Calculated properties

NiBaO2 in P4/nmm; r2SCAN+U; largest local moment: 1.62 Bohr magnetons; magnetization: 0.00 T; energy of the lowest non-ferromagnetic order relative to the ferromagnetic state: -16.2 meV per magnetic atom
ZnSc2B6 in Cmmm; r2SCAN; formation enthalpy: -0.54 eV per atom